First-principles data

We ran ωB97M-V//ωB97X-D3(BJ) on the removal of NH2 from gaseous W(NH2)3 to leave W(NH2)2 (remark: not checked against measurements; a ground state's spin is unsure) and found that its bond dissociation energy at 0 K is 4.18 eV. We ran scalar-relativistic CCSD(T) on the Ba + Tl system (two neutral atoms in free space) (lowest-energy state found, with respect to the isolated atoms) (remark: not checked against measurements; lacks spin-orbit coupling, which matters here) and found that its interaction energy (1.2 Å apart) is 164.6 eV, its interaction energy (1.3 Å apart) is 111.3 eV, its interaction energy (1.4 Å apart) is 76.69 eV, its interaction energy (1.5 Å apart) is 53.60 eV, its interaction energy (1.6 Å apart) is 37.87 eV and its interaction energy (1.8 Å apart) is 19.31 eV. When BF2 adsorbed on Mo(321) is calculated with r²SCAN+rVV10//rev-vdW-DF2 (remark: the same calculation in rev-vdW-DF2 missed its lab check), the formation energy (against HF(g), BH3(g) and H2(g)) is -3.76 eV. When gaseous SnCl(NMe2) (name: chloro(dimethylamido)tin) is calculated with PBE0-D3(BJ)//ωB97X-D3(BJ) (remark: not checked against measurements; a structure keeps a stray imaginary mode), the adiabatic ionization energy is 7.75 eV. We ran LAK on r²SCAN geometries on an In atom (bonded to 5 O; to 4 O without the defect; 3.42 Å from the defect) at an O vacancy (charge +2; the missing O was bonded to 4 In; nearest metals In at 2.1 Å, In at 2.2 Å, In at 2.3 Å, In at 2.3 Å and In at 3.4 Å) in amorphous In-Zn oxide (In:Zn = 5:1) (remark: such values missed their lab check, which had only other elements; a learned potential made the glass; includes a lasting rearrangement of the glass; the sign means little, as η is near 1) and found that its quadrupole coupling C_Q of ¹¹⁵In is 279 MHz. We ran ωB97M-V//ωB97X-D3(BJ) on gaseous ScCp3 (name: tris(cyclopentadienyl)scandium) and found that its change in the cation's energy on relaxing from the neutral's geometry is -0.15 eV and its change in the anion's energy on relaxing from the neutral's geometry is -0.18 eV. When Ge(OSiH3)2(SiH3)-SiH3 in water (before reaction begins at the bond denoted by the dash) is calculated with ωB97M-V/SMD//B3LYP-D4, the Ge-Si Wiberg bond order (bond to the leaving group) is 0.93, the intrinsic atomic orbital charge on the central Ge is 0.85 e, the intrinsic atomic orbital charge on the leaving Si is 0.42 e, the HOMO energy is -9.340 eV and the LUMO energy (may be a diffuse state) is 0.742 eV. When ion-pair production in the gas phase (e + HO2 → OH⁺ + O⁻ + e) (parent molecule: hydroperoxyl radical) is calculated with PBE0-D3(BJ)//ωB97X-D3(BJ) (remark: not checked against measurements), the thermochemical threshold energy at 0 K is 14.48 eV. When a Zn atom (bonded to 4 O; 2.34 Å from the defect) at interstitial H (charge +1; as a hydroxyl; nearest metals Zn at 2.3 Å, In at 2.6 Å, In at 2.7 Å, In at 2.9 Å and In at 2.9 Å) in In-Ga-Zn oxide (amorphous, 2:1:1 metal atomic ratio) is calculated with r2SCAN meta-GGA (remark: such values missed their lab check; a learned potential made the glass), the quadrupole coupling C_Q of ⁶⁷Zn is -17.3 MHz and the field-gradient asymmetry η is 0.41. When the gas-phase ion-pair formation e⁻ + SiPh(OMe)2 → SiPh(OMe)⁺ + OCH3⁻ + e⁻ is calculated with r²SCAN-D4//ωB97X-D3(BJ) (remark: not checked against measurements), the thermochemical threshold energy at 0 K is 9.31 eV. When the reaction CCH2CHC* + O* → CCHCHC* + OH* on Rh(211) is calculated with optB88-vdW//rev-vdW-DF2 (remark: the same calculation in rev-vdW-DF2 missed its lab check), the activation barrier from the separately adsorbed reactants is 0.92 eV. We ran CCSD(T)//ωB97X-D3(BJ) on gaseous GaMeCl2 (name: dichloro(methyl)gallium) and found that its vertical ionization energy is 11.20 eV. When the Cl-for-Al substitution at the coincidence-type interphase boundary between (110)-oriented NiAl and (0001)-oriented Ru (solute coverage 1 atom per 0.93 nm², 8:15 coincidence cell, 30° rotation, Ru strained -0.2% and -2.2%) is calculated with GGA-PBEsol (remark: the same calculation in r2SCAN missed its lab check; an idealized interface, with no sites tried inside the Ru; the conductor would break within itself first), the Rice-Wang change in the work of separation per solute atom (negative if embrittling) (solute on the Ru fracture surface) is -2.94 eV. We ran r2SCAN meta-GGA on an O atom (bonded to 3 Ga at 1.87 to 1.98 Å) in indium gallium oxide (amorphous, 3 In per 1 Ga) (no defects, quench #1) (remark: such values missed their lab check; a learned potential made the glass) and found that its quadrupole coupling C_Q of ¹⁷O is 3.72 MHz and its field-gradient asymmetry η is 0.48. When gaseous Se(OEt)⁺ (triplet, cation of: ethoxoselenium) is calculated with ωB97X-D3(BJ), the Hirshfeld charge on the Se atom is 0.71 e, the Hirshfeld charge on the ethoxo ligand is 0.29 e, the Hirshfeld spin population on the Se atom is 1.55 and the Hirshfeld spin population on the ethoxo ligand is 0.45. When Cr substituting for Ru (Cr_Ru) in ruthenium aluminide (Pm-3m) is calculated with RPBE, the local magnetic moment of the Cr defect atom along the cell's is 2.86 μB. We ran rev-vdW-DF2//r²SCAN+rVV10 on the etch step *HfF5 + HCl(g) → *HfF5-Cl + H (on 1 F) (HCl splitting its H-Cl bond) on fluorinated m-HfO2(-111), F areal density 18.3 × 10¹⁴ cm⁻² (1.31 nm² supercell) (remark: not checked against measurements; the surface is metastable, as it has a lower form) and found that its activation barrier (from the adsorbed state) is 0.80 eV, its transition-state energy (relative to the separated reactants) is 0.55 eV and its overall barrier (largest rise from any state to a later one) is 0.80 eV. We ran r²SCAN+rVV10 on Sc/Ta co-doped orthorhombic Pbcn Hf0.5Zr0.5O2 with 6.25% Sc and 6.25% Ta on the cation sites (cell and ions relaxed to zero stress, single Hf14Zr14Sc2Ta2O64 SQS cell) (remark: not checked against measurements) and found that its calculated band gap (counting any defect levels) is 4.69 eV. We ran ωB97M-V//ωB97X-D3(BJ) on the gas-phase dissociation Si(O)MeCl⁺ → SiOCl⁺ + CH3 (remark: not checked against measurements) and found that its dissociation energy at 0 K is 2.93 eV. We ran rev-vdW-DF2 on cyclo[C(CH2CH3)(SiCl)CHCHCHCH](ads) → cyclo[C(CH2CH3)(Si)CHCHCHCH](ads) + Cl(ads) on the mixed Ru/Si-terminated (110) surface of CsCl-structured RuSi (remark: this method missed its lab check) and found that its activation barrier from the adsorbed reactant is 0.86 eV. We ran transition-state theory on optB88-vdW//r²SCAN+rVV10 on tetrakis(dimethylamido)hafnium adsorbed on a full inhibitor layer of bis(dimethylamino)dimethylsilane (bound by SiMe2(NMe2)2 → SiC4H12N* + C2H6N*; 1.1 per nm²) on bare TiN(100) (1.78 nm² cell, gas at 10 Pa) (remark: not checked against measurements; with estimated vibrations) and found that its log10 of the equilibrium fractional coverage by the intact molecule, ignoring reactions (250 °C) is -6.5. When a freestanding (110) thin film (t = 0.25 nm) of copper (Fm-3m) (2-atomic-layer film with current flowing along [001] at 300 K) is calculated with r2SCAN meta-GGA (remark: not checked against measurements), the ballistic conductance per width (Fermi level shifted by -0.2 eV) is 4.03 G₀/nm, the ballistic conductance per width (Fermi level shifted by -0.1 eV) is 4.25 G₀/nm, the ballistic conductance per width (Fermi level shifted by +0.1 eV) is 4.58 G₀/nm and the ballistic conductance per width (Fermi level shifted by +0.2 eV) is 4.73 G₀/nm. When HCl adsorbed on Si(111) with monolayer OH termination of the top Si atoms (molecular adsorbate, areal density 0.87 nm⁻²) is calculated with r²SCAN+rVV10 (remark: partly dissociated, with a bond stretched by over 18%; an idealized termination; some Bader basins are ill defined), the net Bader charge on the adsorbate is -0.07 e. We ran HSE06 at r²SCAN's lattice on C on Si's site next to Mg on Si's site in α-quartz SiO2 (P3221) (charge -1, C1 symmetry) and found that its bond length C-O (the shortest at the defect) is 1.211 Å.